Computed values

| formula | space group | case | theory | result |
|---|---|---|---|---|
| AlO₄V | I-4 | (112) slab, terminated by a half layer of O, with 2 O and AlV beneath, from the bulk band edges | HSE06 | valence band maximum below the vacuum level 9.7 eV |
| zinc-blende AlAs | - | Bᵢ migration, q = +1 | HSE06 | 3D migration barrier 0.39 eV |